| Crystal | Space group | Case | Theory | Remark | Result |
|---|---|---|---|---|---|
| scandium nitride ScN | Fm-3m, cubic | tensile loading in the [100] direction, uniaxial stress state | GGA-PBEsol | the same calculation in r2SCAN missed its lab check; in r2SCAN an instability sets in before the peak | ideal tensile strength σ<sub>ideal</sub> at the first Cauchy stress maximum 24.7 GPa |
| amorphous GaZnO_x (Ga/Zn = 1/5) | - | Zn atom (bonded to 3 O; 3.49 Å from the defect) at an O vacancy holding one H (charge +1; as H on metal; the missing O was bonded to 4 Zn; nearest metals Zn at 1.8 Å, Zn at 1.9 Å, Zn at 2.6 Å, Zn at 2.7 Å and Zn at 3.1 Å) | r²SCAN | not checked against measurements; a learned potential made the glass; without the cell's charged background, about 0.2 eV higher per unit of positive charge; with the core hole its sign may differ | Zn 1s BE shift (initial state only) vs. mean Zn BE of the defect-free film 0.65 eV; change in the atom's initial-state Zn 1s binding energy on introducing the defect -0.16 eV |
| reaction Co(tmeda)Cl2* → Co(CH3N(CH2)CH2CH2N(CH3)CH3)Cl2* + H* on Co/Si-terminated CoSi(100) precovered with 14.1 Si per nm² | - | 1.56 nm² cell, tmeda: tetramethylethylenediamine | harmonic transition-state theory on rev-vdW-DF2 | this method missed its lab check on clean surfaces' barriers; the surface itself rearranges; may be too fast, as any rise to the separated fragments isn't counted | log10 of the reactive sticking probability at 300 °C -0.6 |
| Co(2,4-pentanedionate)3 surface species on (0001)-oriented cobalt | - | acac: acetylacetonate | rev-vdW-DF2 | - | shortest Co-Co bond length at the adsorbate/surface interface 2.41 angstrom; smallest bond length between O of the adsorbate and Co of the surface 1.99 angstrom; smallest bond length between C of the adsorbate and Co of the surface 2.00 angstrom; longest C-C bond length in the adsorbate 1.51 angstrom; maximum Co–O bond distance in the adsorbate 2.16 angstrom; maximum C–O bond distance in the adsorbate 1.37 angstrom |
| hydroxylated wurtzite ZnO(0001), with 5.6 bridging OH per nm² | - | O atom (in OH; bonded to H, and to 3 Zn of the surface) of reacted HCOOH (split into OH (on Zn) and CHO (on O and Zn)), coverage 0.92 per nm² | PBEsol ΔSCF on r2SCAN+rVV10 geometries | the slab has an unscreened polarization field; the slab's own field lowers the top's lines by roughly 0.2 eV against the substrate's; other products may be lower | O 1s BE (vs. E<sub>vac</sub> of the adsorbate-free surface, one-point calibration to experiment) 534.60 eV; oxygen 1s core-electron binding energy shift (ΔCEBE) from the same level in the substrate 1.08 eV |
| W at the fcc Ir Σ7 (321)[-111] symmetric tilt GB | - | solute swapped for an Ir atom 0.5 Å from the plane of the boundary, one per 0.83 nm² of boundary area | r²SCAN | this method missed its lab check | energy of the segregated solute minus that of the solute on a substitutional site in bulk Ir 0.46 eV |
| monolayer CuLaP<sub>2</sub>S<sub>6</sub> in the CuInP<sub>2</sub>S<sub>6</sub> structure | - | PE phase, fixed FE cell | r²SCAN | not checked against measurements | energy measured from the polar state 290.37 meV per 10-atom cell |
| NH<sub>3</sub>-assisted hydrolysis of the Si–H bond in SiH<sub>3</sub>-H in aqueous solution | - | 3 additional explicit H₂O, etchant at 1 mol L⁻¹, associative reaction path | DLPNO-CCSD(T)/CBS//B3LYP-D4 plus ωB97M-V/SMD solvation | this method missed its lab check | Gibbs free energy of association of the separated reactants into the reactant complex at 25 °C 28.7 kJ/mol; ΔG‡(TS1) vs. separated reactants (Si–O formation + H transfer, 25 °C) 85.4 kJ/mol; Gibbs free energy at 25 °C of adduct intermediate Int1 referenced to the infinitely separated reactants 79.1 kJ/mol; second-intermediate free energy referenced to the free reactants (bond broken, entering group bonded to the centre, 25 °C) 92.6 kJ/mol; ΔG of the product complex vs. separated reactants (25 °C) -31.8 kJ/mol |
| O-precovered W(110) (θ_O = 0.5 ML, 2×1, threefold hollows) after F adsorption to a coverage of 7.1 nm⁻² | - | reaction HF(g) → F(surface) + 1/2 H2(g), 1.13 nm² supercell | RPBE//r2SCAN+rVV10 | r2SCAN+rVV10 missed its lab check; a rebuilt layer, which a real surface needn't reach | mean energy change of the reaction on going from zero to this coverage -0.50 eV |
| (101) surface of α-cristobalite SiO<sub>2</sub> with 4.9 Q³ silanols/nm² | - | band of the C-C stretch of CH bonded to two C and Hf (the lower in wavenumber of 2 such; one mode per cell) at the reacting site after the step O-Hf(C5H5)(NMe2)2* → O-HfH(C5H5)(NMe2)* + MeN=CH2 (earlier: HfCp(NMe2)3 binds at O-H and loses NMe2 as HNMe2), 1.6 nm² surface cell | GGA-PBEsol | not checked against measurements; the product may have lower forms | surface-normal component of the infrared intensity per cell 0.4 km/mol |
| wurtzite AlN | P63mc | Ca on Al's site next to Li on Al's site, charge 0, spin 1/2, about C1 symmetry, nucleus: Li with 4 N at 1.87 to 2.04 Å, part of the defect, 2.04 Å from the atom with the most spin | PBEsol on HSE06 geometries | the sign means little, as η is near 1 | nuclear quadrupole coupling constant of lithium-7 0.38 MHz |
| unpassivated Al(111) surface | - | reaction Cl* + H* → HCl (ligand's removal by adsorbed hydrogen; following HCl → Cl* + H*), 1.10 nm² supercell | r2SCAN+rVV10 | - | zero-point vibrational energy correction to the barrier height -0.07 eV; change in zero-point energy on reaction to the separated products 0.03 eV |